DFT results

PBE0-1/3 gives Ga2AlAsS3 (Cm) a calculated energy band gap of 3.06 eV.
DFT-HSE06 gives orthorhombic PtSnSe (Pca2_1) a calculated energy band gap of 0.65 eV.
HSE06+D3(BJ) predicts that hexagonal W2C3 (P6_3/mmc) (lattice fixed to that of W2N3) has a calculated energy band gap of 0.00 eV.
HSE12s predicts that trigonal HfSSe (P3m1) (+2% biaxial (0001) strain at constant perpendicular cell length) has a calculated energy band gap of 1.35 eV.
B3LYP gives hexagonal BaAs (P-6m2) a calculated energy band gap of 1.43 eV.
DFT-HSE06 gives rhombohedral B5PAsSb3 (R3m) (-1.5% (10-10) biaxial strain) a calculated energy band gap of 0.95 eV.
DFT-HSE06 predicts that CaMg2AsP (P-3m1) (2 + 2 superlattice) has a calculated energy band gap of 2.00 eV.
DFT-HSE06 predicts that rhombohedral Sn2STe (R-3m) (lattice fixed to that of Pb2STe) has a calculated energy band gap of 0.18 eV.
PBEsol+DMFT predicts that TiV5 (P2/m) has a calculated energy band gap of 0.00 eV.
DFT-HSE06 gives monoclinic Cs2Cd2OSe2 (C2/m) a calculated energy band gap of 2.51 eV.
HISS gives rhombohedral TaW2B6 (R-3m) a calculated energy band gap of 0.00 eV.
HSE12s gives Ti2N2O (I4/mmm) a calculated energy band gap of 1.93 eV.
SG4 predicts that GaAl4N2P3 (I-4m2) (+0.8% biaxial strain in the (001) plane) has a calculated energy band gap of 0.00 eV.
DSH predicts that monoclinic Na6Al2As3P (Cm) has a calculated energy band gap of 2.16 eV.
DFT-HSE06 predicts that monoclinic Sr9PN5 (Cm) has a calculated energy band gap of 1.09 eV.
vdW-DF-C09 gives trigonal Cd3HgZn2Te6 (P3m1) (P = 1 GPa) a calculated energy band gap of 0.40 eV.